We ran hybrid DFT (HSE06) on RbMn3CrO8 in P2/m and found that its theoretical minimum vertical gap between the valence and conduction bands is 3.59 eV.
We ran r2SCAN+U on Rb7V2I5Br6 in C2/m and found that its maximum atomic magnetic moment μ_max is 2.49 Bohr magnetons, its saturation magnetic polarisation Js is 0.00 T and its FM stabilisation energy against the most favourable competing order is -152 meV per magnetic atom.
We ran r2SCAN+rVV10 on Na2SiO3 (disodium metasilicate) in Cmc2_1 and found that its B0 is 71 GPa.
When marcasite-type manganese diantimonide is calculated with DFT (PBE), the E_f is 0.0 eV per atom.
We ran hybrid DFT (HSE06) on Cs2K3Zn5As5 in Cm and found that its theoretical band gap is 1.1 eV.
When Pb3HgBr6 in P21/m is calculated with hybrid DFT (HSE06), the theoretical band gap is 2.4 eV.
We ran PBEsol+DMFT at 600 K, paramagnetic on CoB2O4 (cobalt metaborate) in C2/c (double counting: following, kelvin: 600) and found that its paramagnetic bandgap Eg calculated with DMFT is 5.8 eV, its largest persistent on-site moment along one axis in the paramagnetic DMFT solution is 2.9 Bohr magnetons and its largest unscreened (instantaneous) local moment along one axis within DMFT is 2.91 Bohr magnetons.
We ran DFT (PBE) on MgIrPdIn in F-43m and found that its cell volume per atom is 17 A^3/atom.